Calculated properties

We ran PBE0-D3(BJ)//ωB97X-D3(BJ) on the gas-phase dissociative ionization e⁻ + AsS → As⁺ + S + 2 e⁻ (remark: not checked against measurements; an atom's spin-orbit lowering may be too small) and found that its thermodynamic threshold (T = 0 K) is 13.82 eV. We ran B2GP-PLYP-D3(BJ)//ωB97X-D3(BJ) on the gas-phase ion-pair formation e⁻ + Nb(NMe2)4 → Nb(NMe2)3⁺ + NMe2⁻ + e⁻ (remark: not checked against measurements) and found that its thermodynamic threshold (T = 0 K) is 8.11 eV. We ran r2SCAN-D4//ωB97X-D3(BJ) on dissociative electron attachment to gas-phase SiHClBr2 yielding Br⁻ and SiHClBr (remark: not checked against measurements) and found that its thermodynamic threshold (T = 0 K) is 0.51 eV. We ran B2GP-PLYP-D3(BJ)//ωB97X-D3(BJ) on dissociative electron ionisation of an isolated NiFCl molecule into NiF⁺, atomic chlorine and 2 outgoing electrons (remark: not checked against measurements) and found that its thermodynamic threshold (T = 0 K) is 13.33 eV. When dissociative electron attachment to gas-phase CuCl(CO) yielding Cl⁻ and Cu(CO) is calculated with B2GP-PLYP-D3(BJ)//ωB97X-D3(BJ) (remark: not checked against measurements), the thermodynamic threshold (T = 0 K) is 1.60 eV. When the gas-phase ion-pair formation e⁻ + TeF5 → TeF4⁺ + F⁻ + e⁻ is calculated with ωB97M-V//ωB97X-D3(BJ) (remark: not checked against measurements), the thermodynamic threshold (T = 0 K) is 10.53 eV. When dissociative electron attachment to gas-phase HfHF yielding HfH⁻ + F is calculated with r2SCAN-D4//ωB97X-D3(BJ) (remark: not checked against measurements), the thermodynamic threshold (T = 0 K) is 6.40 eV. When the gas-phase dissociative ionization e⁻ + TiCl3(OEt) → TiCl2(OEt) + Cl⁺ + 2 e⁻ is calculated with ωB97M-V//ωB97X-D3(BJ) (remark: not checked against measurements), the thermodynamic threshold (T = 0 K) is 16.79 eV.